Calculated properties

crystal, symmetry, functional, remark, result
lutetium iron garnet (Lu3Fe5O12), -, r2SCAN+U, -, formation energy -2.54 eV per atom
Zn2MnCr3O8, "P2/c, No. 13", r2SCANh, -, volume 10.3 Å³ per atom
Eu2C6HS, "P3m1, No. 156", r2SCAN meta-GGA, -, magnetic moment 1.36 μB per atom
La13Mn2Ag4, "Immm, No. 71", r2SCAN meta-GGA, -, volume 32.5 Å³ per atom
K2VAsO5, "Pm, No. 6", r2SCAN meta-GGA, -, magnetic moment 0.00 μB per atom
LaZn5, "P6/mmm, No. 191", r2SCAN meta-GGA, -, magnetic moment 0.00 μB per atom
MnZnGe, "P4/nmm, No. 129", r2SCAN meta-GGA, the magnetic order is undecided, largest atomic moment 3.40 μB; magnetisation 0.80 T; size of the spin polarisation at Fermi level 7 %; lead of parallel spins over the best other order 0.0 meV per magnetic atom
CsCuTe4, P21/c, r2SCAN+rVV10, -, magnetic moment 0.00 μB per atom
AgZnVO4, "I-4, No. 82", r2SCAN meta-GGA, -, volume 15.0 Å³ per atom
Cs2Co2O5, "Cccm, No. 66", r2SCAN+U, -, theoretical least direct gap 1.70 eV
Li2Ti2WOF14, "Cc, No. 9", r2SCAN+rVV10, -, formation energy -3.29 eV per atom
CsInSnTe4, "I-4, No. 82", r2SCAN+rVV10, -, bulk modulus 12 GPa